DFT results

| Crystal | Symmetry | Case | Functional | E(ε) − E(0) [meV per atom] | Mean in-plane stress σ_∥ (positive = tensile) [GPa] |
|---|---|---|---|---|---|
| ordered InAs0.75Sb0.25 | R3m | -1.5% (0001) biaxial strain | r2SCAN+SOC | 4.831 | -1.748 |